Simulation summary

With DFT (r2SCAN), we obtain for La5MgPdSi3 (space group Imm2) a calculated E_gap of 0.0 eV.

Calculations on BaO8P2Si (space group C2/m) with hybrid DFT (HSE06) yield a calculated E_gap of 7.4 eV.

With DD-RSH-CAM with spin-orbit coupling, we obtain for GeLi2PbS4 (space group I-42m) a calculated E_gap of 2.5 eV. As measured, it has a band gap of 2.41 eV (tetragonal).

With DFT (r2SCAN), we obtain for W2Ni2OsSi (space group Cmcm) a calculated E_gap of 0.0 eV.